## unpassivated Si(100) reconstructed into asymmetric dimers with p(2×2) periodicity, band of the rock of CH3 bonded to N (mixed with the rock of CH3 bonded to C; the lower in wavenumber of 2 such; 7 modes per cell) at the reacting site after the step Hf(NEtMe)4 → Hf(NEtMe)3* + NEtMe*, 1.2 nm² cell
rev-vdW-DF2 results
remark: the product may have lower forms
harmonic vibrational frequency (intensity-weighted average): 1096 cm^-1

## α-quartz SiO2 in P3221, interstitial H, charge -1, C1 symmetry, local vibrational mode: the highest of 3, mainly a stretch of Si-H
HSE06 at r2SCAN's lattice results
harmonic vibrational wavenumber: 2055 cm^-1

## m-HfO2, complex of nitrogen in an interstitial position and nitrogen in an interstitial position, charge +4, Ci symmetry, local vibrational mode: the 4th highest of 5, shared by the defect's N and N
r2SCAN results
remark: its lab check passed, but had no case like this
harmonic vibrational wavenumber: 876 cm^-1
vibrational frequency in the harmonic approximation with both defect N atoms labeled as ¹⁵N rather than ¹⁴N: 860 cm^-1

## HfZrO4 in Pc, vacancy of O next to interstitial H, polar orthorhombic phase, Hf and Zr in alternate (001) planes, charge +1, at a 3-fold site of O, C1 symmetry, local vibrational mode: the 2nd highest of 3
r2SCAN results
remark: the H fills the vacancy; the structure may be metastable in r2SCAN
harmonic vibrational wavenumber: 967 cm^-1

## β-Si3N4(0001) covered with OH (6.0 nm⁻²) and NH (6.0 nm⁻²), band of the bend of OH bonded to Si (mixed with the bend of NH bonded to two Si; motion of the slab's own bonds; 9 modes per cell), 1.5 nm² cell
rev-vdW-DF2 results
remark: such values missed their lab check in r2SCAN+rVV10
harmonic vibrational frequency (intensity-weighted average): 992 cm^-1

## 3C-SiC in F-43m, carbon on the silicon site, 3C polytype, charge 0, Td symmetry, local vibrational mode: the 2nd highest of 2, 3-fold degenerate, in a phonon gap
RPBE at r2SCAN's lattice results
remark: its lab check passed, but had no case like this
harmonic vibrational wavenumber: 705 cm^-1

## hydroxylated α-Al2O3(0001), with 15.3 bridging OH per nm², band of the skeletal bend at Al bonded to six O (mixed with the antisymmetric Al-O stretch of O bonded to two Al and Hf; skeletal bend at Hf bonded to six O; one mode per cell) at the reacting site after the step O-H* + Hf(OMe)4 → O-Hf(OMe)3* + MeOH, 1.4 nm² cell
rev-vdW-DF2 results
remark: such values missed their lab check in r2SCAN+rVV10; the product may have lower forms; less sure, as it couples to atoms that were held
ω_harm: 619 cm^-1

## beta-Ga2O3 in C2/m, N on O's site next to a vacancy of Ga, charge +3, at a 4-fold site of Ga and a 3-fold site of O, C1 but nearly Cs symmetry, local vibrational mode: the highest of 3
HSE06 at r2SCAN's lattice results
remark: its lab check passed, but had no case like this; the defect's name may not fit its relaxed structure
harmonic vibrational wavenumber: 1166 cm^-1